Calculated properties

Q: What does harmonic transition-state theory on r2SCAN+rVV10//rev-vdW-DF2 give for the reaction of adsorbed Al(CH3)2 with adsorbed WBr5 to form adsorbed Al(CH3)2Br and WBr4 on W(110) (remark: the same calculation in rev-vdW-DF2 missed its lab check on barriers; close to its periodic image, so may depend on the cell's size; only an estimate, as no saddle converged; a reactant or product has no intact minimum)?
A: The log10(k_f/s⁻¹) at 200 °C, per site at unit coverages is 13.0, the log10(k_f/s⁻¹) at 300 °C, per site at unit coverages is 13.1 and the log10(k_f/s⁻¹) at 400 °C, per site at unit coverages is 13.1.

Task: estimate the harmonic transition-state theory on rev-vdW-DF2 result for the reaction Ru(cyclo[CCHCHCHCHCH])(chd)* → Ru(chd)* + cyclo[CCHCHCHCHCH]* on Ru(0001) precovered with 7.5 CO per nm² (1.59 nm² cell, chd: 1,3-cyclohexadiene) (remark: this method missed its lab check on clean surfaces' barriers).
Answer: log10 k_f(200 °C) in s⁻¹ 6.8, log10 k_f(300 °C) in s⁻¹ 7.8, log10 k_f(400 °C) in s⁻¹ 8.6 and log10 of the reverse rate constant in s⁻¹ at 300 °C, per site at unit coverages 8.8

Q: What does harmonic transition-state theory on RPBE//rev-vdW-DF2 give for Mo(CH3C(O)CHC(CH2)O)* → Mo* + CH3C(O)CHC(CH2)O* on Mo(111) (remark: the barrier may be far too high, as the path may not begin at the reactant's lowest pose)?
A: The log10 k_f(200 °C) in s⁻¹ is 10.1, the log10 k_f(300 °C) in s⁻¹ is 10.7, the log10 k_f(400 °C) in s⁻¹ is 11.1 and the log10 of the reverse rate constant in s⁻¹ at 300 °C, per site at unit coverages is 10.3.

Task: estimate the harmonic transition-state theory on optB88-vdW//rev-vdW-DF2 result for CH3CH2CH2* dissociation to CH3CH2CH* + H* on the NiSi(111) surface exposing both Ni and Si (remark: the same calculation in rev-vdW-DF2 missed its lab check on barriers; the barrier may be too low, as DFT didn't follow the whole path).
Answer: log10 k_f(200 °C) in s⁻¹ -1.1, log10 k_f(300 °C) in s⁻¹ 1.3, log10 k_f(400 °C) in s⁻¹ 3.0 and log10 of the reverse rate constant in s⁻¹ at 300 °C, per site at unit coverages 2.1

Task: estimate the harmonic transition-state theory on r2SCAN+rVV10//rev-vdW-DF2 result for the reaction Cu(CH3CH(CH2)NC(CH3)NCH(CH3)CH3)* → Cu* + CH3CH(CH2)NC(CH3)NCH(CH3)CH3* on Al-terminated θ-CuAl2(001) (remark: the same calculation in rev-vdW-DF2 missed its lab check on barriers; the saddle has no imaginary mode on a rigid slab; the surface itself rearranges).
Answer: log10 k_f(200 °C) in s⁻¹ 5.3, log10 k_f(300 °C) in s⁻¹ 6.5 and log10 k_f(400 °C) in s⁻¹ 7.4

Task: estimate the harmonic transition-state theory on r2SCAN+rVV10//rev-vdW-DF2 result for cleavage of hydrogen from surface-bound CH2NH, with CH2N and H both staying adsorbed, on Al3Ti(110) terminated by aluminum (remark: the same calculation in rev-vdW-DF2 missed its lab check on barriers).
Answer: log10 k_f(200 °C) in s⁻¹ 6.4, log10 k_f(300 °C) in s⁻¹ 7.6, log10 k_f(400 °C) in s⁻¹ 8.5, log10 of the reverse rate constant in s⁻¹ at 300 °C, per site at unit coverages 2.4 and log10 of the reaction probability per gas-surface collision at 300 °C 0.0

Task: estimate the harmonic transition-state theory on optB88-vdW//rev-vdW-DF2 result for the reaction NiCp(NO)* + H* → Ni(NO)* + CpH* on Si-terminated NiSi2(111) (remark: the same calculation in rev-vdW-DF2 missed its lab check on barriers; a much lower path may exist).
Answer: log10(k_f/s⁻¹) at 200 °C, per site at unit coverages -2.2, log10(k_f/s⁻¹) at 300 °C, per site at unit coverages 0.7, log10(k_f/s⁻¹) at 400 °C, per site at unit coverages 2.7 and log10 of the reverse rate constant in s⁻¹ at 300 °C, per site at unit coverages -0.1

Task: estimate the harmonic transition-state theory on optB88-vdW//rev-vdW-DF2 result for cleavage of bromine from surface-bound SiBrCl3, with SiCl3 and Br both staying adsorbed, on Mo3Si(110) terminated by silicon (remark: the same calculation in rev-vdW-DF2 missed its lab check on barriers; an adsorbed state has a lower form, perhaps behind a barrier; DFT didn't follow the whole path).
Answer: log10 k_f(200 °C) in s⁻¹ 10.1, log10 k_f(300 °C) in s⁻¹ 10.5 and log10 k_f(400 °C) in s⁻¹ 10.8

Q: What does harmonic transition-state theory on RPBE//rev-vdW-DF2 give for the dissociation step *CCHCO → *CHC + *CO on the (211) facet of Rh?
A: The log10 k_f(200 °C) in s⁻¹ is 9.7, the log10 k_f(300 °C) in s⁻¹ is 10.4, the log10 k_f(400 °C) in s⁻¹ is 10.8 and the log10 of the reverse rate constant in s⁻¹ at 300 °C, per site at unit coverages is -0.2.

Q: What does harmonic transition-state theory on r2SCAN+rVV10//rev-vdW-DF2 give for PF3* dissociation to PF2* + F* on the IrAl(110) surface exposing both Al and Ir (remark: the same calculation in rev-vdW-DF2 missed its lab check on barriers; no saddle, as the path falls straight to the products)?
A: The log10 k_f(200 °C) in s⁻¹ is 8.6, the log10 k_f(300 °C) in s⁻¹ is 9.3, the log10 k_f(400 °C) in s⁻¹ is 9.8, the log10 of the reverse rate constant in s⁻¹ at 300 °C, per site at unit coverages is 8.9 and the log10 of the reaction probability per gas-surface collision at 300 °C is 0.0.

Q: What does harmonic transition-state theory on r2SCAN+rVV10//rev-vdW-DF2 give for cleavage of hydrogen from surface-bound H2O, with OH and H both staying adsorbed, on Al3Ta(110) terminated by aluminum (remark: the same calculation in rev-vdW-DF2 missed its lab check on barriers)?
A: The log10 k_f(200 °C) in s⁻¹ is 8.0, the log10 k_f(300 °C) in s⁻¹ is 8.7, the log10 k_f(400 °C) in s⁻¹ is 9.3, the log10 of the reverse rate constant in s⁻¹ at 300 °C, per site at unit coverages is 1.4 and the log10 of the reaction probability per gas-surface collision at 300 °C is -1.2.

Q: What does harmonic transition-state theory on rev-vdW-DF2 give for the elementary step Ti(NH2)Br* → TiBr* + NH2* on TiN(100) with mixed N/Ti termination (remark: this method missed its lab check on barriers)?
A: The log10 k_f(200 °C) in s⁻¹ is -7.5, the log10 k_f(300 °C) in s⁻¹ is -3.9, the log10 k_f(400 °C) in s⁻¹ is -1.4 and the log10 of the reverse rate constant in s⁻¹ at 300 °C, per site at unit coverages is 12.0.

Q: What does harmonic transition-state theory on optB88-vdW//rev-vdW-DF2 give for CH3CH2CH3* dissociation to CH3CH2CH2* + H* on the RhAl(110) surface exposing both Al and Rh (remark: the same calculation in rev-vdW-DF2 missed its lab check on barriers)?
A: The log10 k_f(200 °C) in s⁻¹ is 3.3, the log10 k_f(300 °C) in s⁻¹ is 4.9, the log10 k_f(400 °C) in s⁻¹ is 6.0, the log10 of the reverse rate constant in s⁻¹ at 300 °C, per site at unit coverages is 8.2 and the log10 of the reaction probability per gas-surface collision at 300 °C is -6.8.

Q: What does harmonic transition-state theory on RPBE//rev-vdW-DF2 give for the reaction Cu(cod)* → Cu* + cod* on Cu(111) (cod: 1,5-cyclooctadiene)?
A: The log10 k_f(200 °C) in s⁻¹ is 4.2, the log10 k_f(300 °C) in s⁻¹ is 5.7, the log10 k_f(400 °C) in s⁻¹ is 6.8 and the log10 of the reverse rate constant in s⁻¹ at 300 °C, per site at unit coverages is 12.6.

Task: estimate the harmonic transition-state theory on RPBE//rev-vdW-DF2 result for the decomposition of adsorbed Al(CH3CH(CH2)CH3)3Br to adsorbed Al(CH3CH(CH2)CH3)3 and adsorbed Br on γ-TiAl(110) with Al termination (remark: only an estimate, as no saddle converged).
Answer: log10 k_f(200 °C) in s⁻¹ 7.9, log10 k_f(300 °C) in s⁻¹ 8.8, log10 k_f(400 °C) in s⁻¹ 9.4 and log10 of the reverse rate constant in s⁻¹ at 300 °C, per site at unit coverages 13.1

Q: What does harmonic transition-state theory on optB88-vdW//rev-vdW-DF2 give for acac* + CH3OH* → Hacac* + CH3O* on Ir(211) (Hacac: acetylacetone (enol), acac: acetylacetonate) (remark: the same calculation in rev-vdW-DF2 missed its lab check on barriers)?
A: The log10(k_f/s⁻¹) at 200 °C, per site at unit coverages is 7.2, the log10(k_f/s⁻¹) at 300 °C, per site at unit coverages is 8.1, the log10(k_f/s⁻¹) at 400 °C, per site at unit coverages is 8.7 and the log10 of the reverse rate constant in s⁻¹ at 300 °C, per site at unit coverages is 7.7.

Task: estimate the harmonic transition-state theory on r2SCAN+rVV10//rev-vdW-DF2 result for the dissociation step *CH3N(C)CH2C(CH)O → *CH3N(C)CH2CO + *CH on the (111) facet of Ni (remark: the same calculation in rev-vdW-DF2 missed its lab check on barriers).
Answer: log10 k_f(200 °C) in s⁻¹ 5.3, log10 k_f(300 °C) in s⁻¹ 6.8, log10 k_f(400 °C) in s⁻¹ 7.8 and log10 of the reverse rate constant in s⁻¹ at 300 °C, per site at unit coverages 7.6

Task: estimate the harmonic transition-state theory on optB88-vdW//rev-vdW-DF2 result for the reaction cyclo[CH(SiI3)CHCHCHCH]* → (Cp)* + SiI3* on Si-terminated NbSi2(10-12) (remark: the same calculation in rev-vdW-DF2 missed its lab check on barriers).
Answer: log10 k_f(200 °C) in s⁻¹ 6.5, log10 k_f(300 °C) in s⁻¹ 7.9, log10 k_f(400 °C) in s⁻¹ 8.9, log10 of the reverse rate constant in s⁻¹ at 300 °C, per site at unit coverages -0.1 and log10 of the reaction probability per gas-surface collision at 300 °C -0.1

Task: estimate the harmonic transition-state theory on optB88-vdW//rev-vdW-DF2 result for the reaction Ru(chd)(CO)2* → Ru(chd)(CO)* + CO* on Ru/Si-terminated CsCl-type RuSi(110) (chd: 1,3-cyclohexadiene) (remark: the same calculation in rev-vdW-DF2 missed its lab check on barriers).
Answer: log10 k_f(200 °C) in s⁻¹ 10.8, log10 k_f(300 °C) in s⁻¹ 11.1, log10 k_f(400 °C) in s⁻¹ 11.3 and log10 of the reverse rate constant in s⁻¹ at 300 °C, per site at unit coverages 7.6

Task: estimate the harmonic transition-state theory on RPBE//rev-vdW-DF2 result for dissociation of adsorbed HCN into CN* and H* on Si-terminated C54 TiSi2(111).
Answer: log10 k_f(200 °C) in s⁻¹ 0.0, log10 k_f(300 °C) in s⁻¹ 2.3, log10 k_f(400 °C) in s⁻¹ 4.0 and log10 of the reaction probability per gas-surface collision at 300 °C -8.9

Task: estimate the harmonic transition-state theory on rev-vdW-DF2 result for chlorine loss from adsorbed MoOCl4 (MoOCl4* → MoOCl3* + Cl*) on the Mo/Si-terminated (110) slab of tetragonal MoSi2 (remark: this method missed its lab check on barriers; it probably has a faster way to split).
Answer: log10 k_f(200 °C) in s⁻¹ 11.0, log10 k_f(300 °C) in s⁻¹ 11.2, log10 k_f(400 °C) in s⁻¹ 11.4, log10 of the reverse rate constant in s⁻¹ at 300 °C, per site at unit coverages 4.4 and log10 of the reaction probability per gas-surface collision at 300 °C 0.0

Q: What does harmonic transition-state theory on r2SCAN+rVV10//rev-vdW-DF2 give for SiHCH2CHCH2* dissociation to SiCH2CHCH2* + H* on the CoSi2(110) surface exposing both Co and Si (remark: the same calculation in rev-vdW-DF2 missed its lab check on barriers; the surface itself rearranges; the saddle has no imaginary mode on a rigid slab)?
A: The log10 k_f(200 °C) in s⁻¹ is 8.0, the log10 k_f(300 °C) in s⁻¹ is 9.3 and the log10 k_f(400 °C) in s⁻¹ is 10.2.

Task: estimate the harmonic transition-state theory on r2SCAN+rVV10//rev-vdW-DF2 result for PF* → F* + P* on the Si-terminated (011) facet of RhSi (MnP structure type, axes b < a < c) (remark: the same calculation in rev-vdW-DF2 missed its lab check on barriers).
Answer: log10 k_f(200 °C) in s⁻¹ 7.5, log10 k_f(300 °C) in s⁻¹ 8.4, log10 k_f(400 °C) in s⁻¹ 9.0 and log10 of the reverse rate constant in s⁻¹ at 300 °C, per site at unit coverages -4.2

Q: What does harmonic transition-state theory on r2SCAN+rVV10//rev-vdW-DF2 give for the dissociation of SiBr4* into SiBr3* and Br* on the Si-terminated TiSi(210) surface (lattice parameters b < c < a) (remark: the same calculation in rev-vdW-DF2 missed its lab check on barriers; the saddle is mainly another motion than the bond's breaking)?
A: The log10 k_f(200 °C) in s⁻¹ is 10.4, the log10 k_f(300 °C) in s⁻¹ is 10.7, the log10 k_f(400 °C) in s⁻¹ is 11.0, the log10 of the reverse rate constant in s⁻¹ at 300 °C, per site at unit coverages is -6.5 and the log10 of the reaction probability per gas-surface collision at 300 °C is -0.1.